First-principles data

At the r2SCAN+rVV10 level, a vacuum-separated Hf₀.₅Zr₀.₅O₂ (001) slab containing 7 cation layers and constructed from the monoclinic structure (space group P21/c) (Hf and Zr ordered on alternating planes, unpassivated) (remark: not checked against measurements) shows a surface stress along the cell's 5.11 Å edge (positive if tensile) of 2.99 N/m, a surface stress perpendicular to the cell's 5.11 Å edge (positive if tensile) of 4.39 N/m and a magnitude of the shear surface stress along the cell's 5.11 Å edge of 0.15 N/m.